Simulation summary

When Ga3Al2PAs4 (R3m) (-1.6% uniaxial strain along [11-20]) is calculated with DFT-HSE06, the calculated min. direct gap is 1.915 eV, the energy relative to the unstrained structure is 2.292 meV/atom and the axial stress under uniaxial loading (tensile positive) is -2.061 GPa.
As measured, AlP (zincblende, F-43m) has a smallest direct gap of 3.62 eV (300 K, excitonic gap, photoluminescence). When tetragonal aluminium phosphide (AlP) (P4_2/mnm, #136) is calculated with DFT-r2SCAN, the calculated min. direct gap is 2.203 eV.